Within BEEF-vdW on rescaled rev-vdW-DF2 geometries, Si in place of one Ti atom 0.4 Å below the Si/Ti-terminated TiSi(210) surface (axes b < c < a) (remark: the same calculation in rev-vdW-DF2 missed its lab check on pure metals) is found to have an energy to replace one titanium atom with silicon using the elemental solids as reservoirs of 2.10 eV and a seg. energy (ref. like site at depth 5.1 Å, negative favors this site) of -1.83 eV.

Within DD-PBE0, diffusion of the O self-interstitial along the Σ13 (510)[001] symmetric tilt grain boundary in rock-salt MgO (q = -2 e) (remark: the same calculation in r2SCAN missed its lab check; no finite-size charge correction; a carrier is delocalized, so it depends on the cell's size; not relaxed in its magnetic state; may depend on the cell's width) is found to have a [1-50] migration barrier of 5.55 eV and a minimum migration barrier over directions, relative to the bulk value of 0.17 eV.

Within rev-vdW-DF2, a single Mg adatom on α-cristobalite SiO2(101) with 4.9 F per nm² (unreacted with the surface) (remark: the same calculation in r2SCAN+rVV10 missed its lab check) is found to have a binding energy relative to the free atom (positive = bound) of 0.13 eV.

The etch step *Zn + *SH + HF(g) + HF(g) → *Zn-F + HF(g) + H2S(g) (HF turning SH into H2S, with a second HF as the proton's relay) on H2S-covered zinc-blende ZnS(110) (one H2S per top Zn), a third of them dissociated into SH and H (lateral cell area of 1.22 nm²) was studied in rev-vdW-DF2//r2SCAN+rVV10 (remark: not checked against measurements; a better way to the gas may need less; a lower path may exist; other bonds change too; the products lie above the transition state; the reference surface relaxed to a lower form; the saddle covers only part of the step), where its highest overall barrier between any state and a later state, with the desorption step counted equals 1.80 eV.

a 5-atom Pt cluster on Rh(111) (unreacted with the surface) was studied in DFT (PBEsol) (remark: the same calculation in r2SCAN+rVV10 missed its lab check; a larger cell may hold a lower, longer shape), where its energy difference between heaped or upright and flat-lying structures (former minus latter) equals 0.99 eV.

Within DFT (r2SCAN), a Si vacancy near the interface of Si3N4 on Si(001) (3.8 Å into the Si from interface 1, at a site bonded to 4 Si, Fermi level at the VBM of Si, against Si) (remark: one site in one model; the defect moves or rebonds away from this site; includes a wider rearrangement of the stack; the carrier is trapped on other atoms nearby; not converged with the cell's size; not checked against measurements) is found to have a formation energy of the defect with charge q = 0 of 3.01 eV.

Within HSE06 ΔSCF on r2SCAN+rVV10 geometries, an N atom (bonded to 2 C and Ta, and to Si of the surface; one of 2 alike) of intact adsorbed Ta(NtBu)(NEt2)3 on pristine β-Si3N4(0001) (surface coverage 0.67 nm⁻²) (remark: its lab check passed, but had no case like this; the surface is metastable, as it has a lower form) is found to have a N 1s BE (vs. E_vac of the adsorbate-free surface, one-point calibration to experiment) of 404.93 eV and a N 1s binding energy shift relative to the substrate peak of 2.28 eV.

Within r2SCAN+rVV10, the reaction Si-Si + CH3OH → Si-OCH3 + H-Si of one molecule with one Si-Si bond in hydrogenated amorphous silicon (a-Si:H) containing 10% hydrogen (H12Si108 supercell) (at one 2.43 Å bond picked for a low product, with the attacked Si bonded to 4 Si, and the leaving Si to 4 Si at angles of 62°, 91° and 119° to the bond) (remark: this method missed its lab check on reaction energies; a learned potential made the glass; some cells of the glass have a lower form) is found to have an overall reaction energy from the free gas molecule and guest-free glass to the product (negative if downhill) of -1.33 eV.